Simulation summary

yttrium aluminum nitride (YAl3N4) in Cm, Se(N), ordered-alloy cell, site 2a, Al coordination number 4, mean interatomic distance to these Al atoms 2.02 Å
functional: HSE06 hybrid DFT
distance from the Se atom to its nearest neighbour, Al (charge +1): 2.42 Å
displacement of the Se atom from the lattice site (charge +1): 0.13 Å